## Ga$_{3}$Ag$_{8}$Ca$_{3}$ in Immm
DFT (r2SCAN) results
occupation n_4d per Ag atom: 9.8
E$_{F}$-referenced center of mass of the occupied Ag 4d partial DOS: -5.07 eV
occupation n_4s per Ga atom: 1.5
E$_{F}$-referenced center of mass of the occupied Ga 4s partial DOS: -6.17 eV
occupation n_4p per Ga atom: 2.6
E$_{F}$-referenced center of mass of the occupied Ga 4p partial DOS: -2.97 eV

## La$_{2}$BaF$_{8}$ in C2/m
DFT (r2SCAN) results
valence-band hole effective mass at an angle of 5° to a: 0.85 m_0
effective mass of holes at 5° to the ab-plane normal: 10 m_0

## Dy$_{2}$CoS$_{2}$O$_{14}$Te$_{2}$ in P$\bar{1}$
r2SCAN+U results
electron density-of-states effective mass: 12 m_0
CB effective density of states at 300 K: 1e+21 per cm³
energy separation to the next conduction band of the same spin: 0.33 eV
energy separation to the opposite-spin conduction band minimum: 0.37 eV
effective mass of holes: 12 m_0
m$_{h}$* (DOS): 7.6 m_0

## LaTiRh in P4/nmm
DFT (r2SCAN) results
absorptive part ε$_{2}$ of the interband dielectric function averaged from 800 to 2500 nm: 26

## Ta$_{3}$GeC$_{2}$ in P6$_{3}$/mmc
DFT (r2SCAN) results
occupation n_2p per C atom: 3.3
E$_{F}$-referenced center of mass of the occupied C 2p partial DOS: -5.29 eV

## Fe$_{2}$ZnF$_{6}$ in P2$_{1}$/c
r2SCAN+U results
maximum sphere-projected spin moment: 3.44 μ_B
energy of the lowest competing magnetic order relative to the lowest altermagnetic order: -0.2 meV per magnetic atom

## La$_{2}$Te$_{2}$S in Cmc2$_{1}$
r2SCAN+rVV10 results
V/N: 33.2 A^3/atom

## ZnPtNi$_{2}$ in I4/mmm
DFT (r2SCAN) results
real part of the dielectric constant at a wavelength of 633 nm: -13
imaginary dielectric function ε$_{2}$(633 nm): 23

## C28H28P6 in P-1
r2SCAN+rVV10 results
occupation n_2p per C atom: 3.1
normalized first moment of the occupied C 2p projected density of states about the VBM: -5.14 eV
occupation n_1s per H atom: 0.7
normalized first moment of the occupied H 1s projected density of states about the VBM: -5.71 eV
occupation n_3p per P atom: 3.2
normalized first moment of the occupied P 3p projected density of states about the VBM: -2.85 eV

## Ca3Pa2MgAs6 in C2/m
r2SCAN+rVV10 results
computed E$_{g}$: 1.14 eV

## Al$_{9}$Ga$_{4}$Sc$_{11}$ in Cmmm
DFT (r2SCAN) results
d$_{NN}$(Sc–Ga): 2.73 Å
d$_{NN}$(Ga–Al): 2.74 Å
d$_{NN}$(Sc–Al): 2.93 Å

## ZnBa$_{2}$B$_{6}$O$_{12}$ in P$\bar{1}$
DFT (r2SCAN) results
single-crystal elastic constant C24: -6.9 GPa
single-crystal elastic constant C25: 1.3 GPa
single-crystal elastic constant C26: -2.2 GPa
single-crystal elastic constant C34: -2.3 GPa
single-crystal elastic constant C35: -4.0 GPa
single-crystal elastic constant C36: -0.9 GPa